Calculations on H interstitial at the asymmetric Σ75 (3 -4 0)/(2 -11 10) grain boundary in bcc Mo (52.2°) (site 2 of 210, sorted from most to least stable with an ML potential, 0.67 solute atoms nm⁻²) with r2SCAN (remark: not checked against measurements) yield a segregation energy vs. lowest-energy bulk site in Mo (E_seg < 0: bound) of -0.92 eV.

Calculations on the transition state in the aqueous oxidation of the Ge-H bond of Ge(SiH3)3-H (a cluster model of SiGe) by HO2⁻ (3 further explicit waters, etchant at 1 mol/L, one-step oxidation; at this point: Ge-O forms, H-O forms, Ge-H breaks and O-O breaks) with ωB97M-V/SMD//B3LYP-D4 (remark: probably too high, as this functional overestimates saddles with a long O-O bond) yield a WBI of the Ge–H bond to the leaving group of 0.60, a partial charge on the central Ge from IAO population analysis of -0.13 e, a leaving-hydrogen IAO charge of 0.11 e and a WBI(Ge–O, forming) of 0.18.

With r2SCAN+rVV10, we obtain for pyrrole adsorbed on amorphous HfO2 with 6.7 OH per nm² (coverage 0.84 per nm², intact) (remark: one small patch, and a learned potential made the glass) a surface deformation energy of 0.15 eV, a deformation energy of the adsorbate of 0.03 eV, an interaction energy of the deformed adsorbate and surface of -1.06 eV and a change in nonlocal dispersion energy on adsorption of -0.44 eV.

With PBEsol, we obtain for a substitutional sulfur atom (S_Si) in Si (silicon) (+1 charge state with 1 unpaired e⁻) (remark: from a small supercell, whose images affect the defect strongly) a S–Si distance to the 3 nearest Si neighbors of 2.43 angstrom, a radial force constant kr between S and each of its 3 nearest Si neighbours of 1.1 eV/Å², a separation between sulfur and its 4th closest neighboring silicon atom of 2.45 angstrom and a bond-stretching force constant k between S and its 4th closest Si atom of 1.7 eV/Å².